Compound	System	Method	Remark	Result
elementary step SiO* + * → O* + Si* on Mo(110) with 16.9 Si/nm² pre-adsorbed	cell cross-section 1.12 nm^2	harmonic transition-state theory on r2SCAN+rVV10//rev-vdW-DF2	the same calculation in rev-vdW-DF2 missed its lab check on clean surfaces' barriers; the surface itself rearranges; the layer rearranges into a higher form than its reference, and a lower one may exist; the barrier may be too high, as the path starts above the reactants' lowest state	log10 of the backward rate constant in site⁻¹ s⁻¹ at 300 °C and unit coverages 5.7
conversion of N$_{2}$H$_{4}$* and Cl* to NH$_{2}$NH* and HCl* on the mixed Mo–N termination of β-Mo$_{2}$N(001)	-	harmonic transition-state theory on RPBE//rev-vdW-DF2	no saddle, and the path may rise further	log10 of the backward rate constant in site⁻¹ s⁻¹ at 300 °C and unit coverages 12.4
SiHI$_{3}$(ads) → SiHI$_{2}$(ads) + I(ads) on NiSi(010) (Ni/Si termination, b < a < c)	-	harmonic transition-state theory on r2SCAN+rVV10//rev-vdW-DF2	the same calculation in rev-vdW-DF2 missed its lab check on barriers; a bond is so stretched that an adsorbate may be little more than its pieces; a reactant or product has no intact minimum	log10 of the backward rate constant in site⁻¹ s⁻¹ at 300 °C and unit coverages 11.1
splitting of RuH(PF$_{3}$)* into co-products RuH* and PF$_{3}$* on the (0001) face of ruthenium	-	harmonic transition-state theory on optB88-vdW//rev-vdW-DF2	the same calculation in rev-vdW-DF2 missed its lab check on barriers; the barrier may be far too high, as the path may not begin at the reactant's lowest pose; the path may not begin at the reactant's pose; the saddle is mainly another motion than the bond's breaking	log10 of the backward rate constant in site⁻¹ s⁻¹ at 300 °C and unit coverages 8.3
Al(CH$_{3}$)$_{3}$Cl* → Al(CH$_{3}$)$_{3}$* + Cl* on Al/Rh-terminated RhAl(110)	-	harmonic transition-state theory on RPBE//rev-vdW-DF2	-	log10 of the backward rate constant in site⁻¹ s⁻¹ at 300 °C and unit coverages 6.3
the reaction Mo(PF3)5* → Mo(PF3)4* + PF3* on Si-terminated tetragonal MoSi2(112)	-	harmonic transition-state theory on rev-vdW-DF2	this method missed its lab check on barriers; the surface itself rearranges	log10 of the backward rate constant in site⁻¹ s⁻¹ at 300 °C and unit coverages 3.5
conversion of adsorbed Co(tmeda)Cl$_{2}$ and adsorbed Al(CH$_{3}$)$_{2}$ to adsorbed Co(tmeda)Cl and adsorbed Al(CH$_{3}$)$_{2}$Cl on the Al/Co termination of CoAl(110)	tmeda: tetramethylethylenediamine	harmonic transition-state theory on RPBE//rev-vdW-DF2	only an estimate, as no saddle converged	log10 of the backward rate constant in site⁻¹ s⁻¹ at 300 °C and unit coverages 1.4
dissociation of adsorbed Si$_{3}$H$_{8}$ into adsorbed SiH$_{3}$SiH$_{2}$ and SiH$_{3}$ on Si-terminated C49 TiSi$_{2}$(021) (lattice parameters a < c < b)	-	harmonic transition-state theory on RPBE//rev-vdW-DF2	further bonds break past the saddle	log10 of the backward rate constant in site⁻¹ s⁻¹ at 300 °C and unit coverages 3.8; log10 of the reaction probability per gas-surface collision at 300 °C -9.0